DFT results

We ran HSE06 ΔSCF on r²SCAN geometries on an O atom (neighbours Zn at 1.89 Å (which has 4 O), Zn at 1.90 Å (4 O), Zn at 1.93 Å (4 O)) in amorphous In-Zn oxide (In:Zn = 1:3) (defect-free, quenched sample 3) (remark: not checked against measurements; a learned potential made the glass) and found that its O 1s BE shift vs. mean O BE of the defect-free film is -0.43 eV. When an O atom (neighbours Zn at 1.89 Å (which has 4 O), In at 2.07 Å (5 O), In at 2.23 Å (5 O)) in low-density a-InGaZnO4 model with ρ = 4.75 g·cm⁻³ (sample 6, generated by quenching, no defect introduced) is calculated with LAK ΔSCF on r²SCAN geometries (remark: not checked against measurements; a learned potential made the glass), the O 1s BE shift vs. mean O BE of the defect-free film is -0.69 eV. When an O atom (bonded to 3 Hf at 2.02 to 2.66 Å; 5.3 Å into the amorphous HfO2 from the SiO2/HfO2 interface nearest the channel's upper face) in a stack of La-doped HfO2/SiO2 on Si(001) is calculated with r²SCAN ΔSCF on HSE06 geometries (remark: atoms' shifts narrowly missed their lab check; one small model of the interface; includes this model's interface dipole), the O 1s core-electron binding-energy shift ΔE_b against the interior average of the amorphous SiO2 on the top face of the channel is -2.53 eV. When an O atom (neighbours Ga at 1.86 Å (which has 4 O), Zn at 2.01 Å (3 O), Zn at 2.05 Å (4 O), Zn at 2.15 Å (4 O); 2.57 Å from the defect) at an O vacancy holding one H (charge -1; as H on metal; the missing O was bonded to 1 Ga and 3 Zn; nearest metals Zn at 1.5 Å, Zn at 1.6 Å, Zn at 1.8 Å, Zn at 2.0 Å and Zn at 3.3 Å) in amorphous Ga-Zn oxide (Ga:Zn = 1:2) is calculated with r²SCAN ΔSCF (remark: not checked against measurements; a learned potential made the glass; metals trap two of the electrons, and in HSE06 such forms are almost never as stable as charge +1; without the cell's charged background, about 0.2 eV higher per unit of positive charge), the O 1s BE shift vs. mean O BE of the defect-free film is 0.15 eV. We ran PBEsol ΔSCF on HSE06 geometries on an O atom (bonded to 2 Si at 1.70 to 1.71 Å and 1 Hf at 2.33 Å; 1.4 Å into the amorphous SiO2 from the interface) in a stack of a-HfO2/a-SiO2 stack (remark: atoms' shifts narrowly missed their lab check; one small model of the interface; includes this model's interface dipole) and found that its ΔE_B(O 1s) referenced to the average line position inside the a-HfO2 layer is 2.04 eV, its initial-state contribution to the O 1s core-level shift relative to the mean line inside the amorphous HfO2 is 1.10 eV and its electronic relaxation contribution to the O 1s BE shift from the average over interior oxygen atoms of the amorphous HfO2 is 0.94 eV. When an O atom (neighbours Ga at 1.97 Å (which has 3 O), Zn at 2.01 Å (4 O), In at 2.15 Å (4 O), In at 2.32 Å (6 O); 2.5 Å from the defect) at an O vacancy (charge 0; the missing O was bonded to 1 In, 1 Ga and 1 Zn; nearest metals Ga at 1.5 Å, Zn at 1.6 Å, In at 2.2 Å, Zn at 3.3 Å and Zn at 3.4 Å) in amorphous In-Ga-Zn oxide (In:Ga:Zn = 2:1:2) is calculated with r²SCAN ΔSCF (remark: not checked against measurements; a learned potential made the glass), the O 1s BE shift vs. mean O BE of the defect-free film is 0.13 eV. We ran PBEsol ΔSCF on HSE06 geometries on an O atom (bonded to 1 H at 0.97 Å, 1 Al at 1.88 Å and 1 Zn at 1.92 Å; bonded to the added H; 0.3 Å into the amorphous Al2O3 from the interface) at an O vacancy with added 2 H (charge +4; 0.3 Å into the amorphous InGaZn4O7 from the interface) in a stack of amorphous Al2O3 on amorphous InGaZn4O7 (remark: atoms' shifts narrowly missed their lab check; one small model of the interface; includes a wider rearrangement of the stack; atoms move off their sites; the passivant doesn't stay bonded at the defect) and found that its change in the same atom's O 1s binding energy on introducing the defect is 2.56 eV, its O 1s core-level shift in the initial-state approximation, with respect to the same atom in the absence of the defect is 2.42 eV and its final-state (screening) contribution to the O 1s binding energy shift relative to the same atom in the defect-free structure is 0.14 eV. When an O atom (bonded to 2 Si at 1.62 to 1.64 Å with an angle of 123°; 0.4 Å from the defect's centre; 1.4 Å into the amorphous Si4O5N2 from the interface) at an N vacancy (charge 0; spin moment 1 μB; 1.0 Å into the amorphous Si4O5N2 from the interface) in a stack of Si4O5N2 film on the Si(001) substrate is calculated with r²SCAN ΔSCF on HSE06 geometries (remark: atoms' shifts narrowly missed their lab check; one small model of the interface; the mean of any spin-split line; atoms move off their sites), the O 1s core-electron binding energy shift (ΔCEBE), zeroed at the interior average of the amorphous Si4O5N2 film without the defect is -0.35 eV. We ran PBEsol ΔSCF on r²SCAN geometries on an O atom (bonded to 3 Al at 1.91 to 2.00 Å and 1 Ti at 2.04 Å; 2.0 Å into the amorphous Al2O3 from the electrode's outer plane) in a stack of TiN(001)/a-Al2O3/TiN(001) stack with 5.2 extra O atoms per nm² (remark: atoms' shifts narrowly missed their lab check; one small model of the interface; the stack has a lower, rebuilt form; the shift's zero is unsure by a few tenths of an eV) and found that its core-level shift (CLS) of O 1s from its mean binding energy in amorphous Al2O3 between 3 and 5.5 Å from the metal is 0.03 eV, its initial-state part of the O 1s XPS chemical shift, measured from the mean peak position 3–5.5 Å away from the metal in the amorphous Al2O3 is 0.77 eV and its screening contribution to the O 1s binding energy shift relative to the average at 3–5.5 Å from the metal in amorphous Al2O3 is -0.74 eV. We ran HSE06 ΔSCF on an O atom (bonded to 2 Si at 1.61 to 1.68 Å with an angle of 148°; 3.4 Å from the defect's centre; 0.5 Å into the amorphous SiO2 from the interface) at a Si dangling bond (backed by three Si, a centre of the Pb family) (charge -1; 0.6 Å into the Si from the interface) in a stack of nitrided SiO2 on Si(110) (remark: atoms' shifts narrowly missed their lab check; one small model of the interface) and found that its change in the same atom's O 1s binding energy on introducing the defect is -0.59 eV. When an O atom (neighbours Ga at 1.92 Å (which has 4 O), Zn at 1.94 Å (4 O), Zn at 1.99 Å (4 O), Zn at 2.06 Å (4 O); 2.96 Å from the defect) at interstitial H (charge -1; as H on metal; nearest metals Zn at 1.7 Å, In at 2.0 Å, Zn at 2.4 Å, Zn at 3.1 Å and Ga at 3.3 Å) in amorphous mixed oxide of indium, gallium and zinc in the atomic proportions 1:1:4 is calculated with HSE06 ΔSCF on r²SCAN geometries (remark: not checked against measurements; a learned potential made the glass; usually not the lowest form at this charge; without the cell's charged background, about 0.2 eV higher per unit of positive charge), the O 1s BE shift vs. mean O BE of the defect-free film is 0.33 eV. When a Cu interstitial defect in corundum (aluminum oxide) (charge +1, atom: O with 4 Al at 1.88 to 2.05 Å and 1 Cu at 2.06 Å, 2.1 Å from the defect) is calculated with PBEsol ΔSCF on r²SCAN geometries (remark: such values missed their lab check), the O 1s binding energy shift with respect to the pristine bulk is 0.41 eV.